Simulation summary

Within optB86b-vdW, orthorhombic N₄Ru₃Zr (Cmmm, #65) (6 GPa) is found to have a DOS within ~0.2 eV of E_F of 0.940 states/eV per atom.
Within HSE06 hybrid DFT, tetragonal CuP₂U (I4/mmm, #139) (+3% biaxial strain parallel to (001)) (remark: doubtful) is found to have an elastic strain energy of 17.23 meV/atom and a mean in-plane stress σ_∥ (positive = tensile) of 5.220 GPa.
Within HSE06+D3(BJ), triclinic C₄₆H₄₄N₆S₂ (P1̄, #2) is found to have a theoretical smallest valence-to-conduction band gap at the same k-point of 1.265 eV.
orthorhombic CaInLaTe₃ (Cmcm, #63) was studied in CAM-B3LYP, where its theoretical band gap equals 4.2 eV.
Within v2-sregTM, hexagonal C40 Si₂Ti (under uniaxial strain of +1.5% in the [11̄00] direction) is found to have a theoretical band gap of 0.0 eV. Experimentally, unstrained Si2Ti (face-centred orthorhombic, Fddd) has a band gap of 0 eV (a metal, no gap).
CaInF6 (Fm-3m) was studied in DFT (PBEsol), where its cell volume per atom equals 20 Å³/atom.
Ti2NbVO8 (P2/m) (+0.5% biaxial strain in the (001) plane) was studied in r2SCAN meta-GGA, where its theoretical band gap equals 0.4 eV.
Within SevenNet-l3i5 (machine-learned potential), hexagonal MgNiZr (P6̄2m, #189) (remark: doubtful: it relaxed to a cell whose proportions differ from the given one's by over 8%) is found to have a B_0 of 110 GPa.
Within r²SCAN+D3(BJ), triclinic Li₄H₁₆PN₃C₄O₁₂ (P1, #1) is found to have a formation energy from the elements of -0.8 eV/atom.
tetragonal AgH₄NO₄W (I4̄, #82) was studied in rev-vdW-DF2, where its cell volume per atom equals 13 Å³/atom.
monoclinic As₃Ga₇P₂Sb₂ (Cm, #8) (0.5 GPa) was studied in WC, where its cell volume per atom equals 24 Å³/atom.
Within DFT (PBEsol), rhombohedral Ge₂SiSn₂ (R3m, #160) (-2.4% biaxial strain parallel to (0001)) is found to have a cell volume per atom of 26 Å³/atom.